Within r2SCAN, the gallium molybdenum oxide Ga2MoO6 [#136] is found to have a ΔE_f of -2.01 eV per atom. the cesium nickel oxide CsNiO2 [#122] was studied in r2SCAN, where its maximum on-site magnetic moment equals 1.62 μB, its spontaneous magnetization equals 0.00 T and its energy by which FM order is favored over the best competing order equals -309 meV per magnetic atom. Within r2SCAN+rVV10, the iron gold arsenide Fe2Au5As3 [#6] is found to have a V/N of 16.4 A^3/atom. Within r2SCAN, YScMnNiIr [#14] is found to have a mass density of 8.02 g/cm^3, a signed distance to the hull of all other phases (positive above) of 27 meV/atom, a cohesive energy of 5.23 eV per atom and a density of states at the Fermi energy of 0.50 per eV per atom. Within r2SCAN, the calcium niobium sulfide CaNb2S6 [#14] is found to have a V/N of 20.4 A^3/atom. Within r2SCAN, NaRa4B3N6 [Im-3m] is found to have a ΔE_f of -1.06 eV per atom. Cr3SbO6 [#148] was studied in r2SCAN+U+rVV10, where its mass density equals 5.14 g/cm^3. Within r2SCAN+rVV10, IrTeF7 [#13] is found to have a mass density of 6.60 g/cm^3, a signed distance to the hull of all other phases (positive above) of 117 meV/atom and a cohesive energy of 3.65 eV per atom.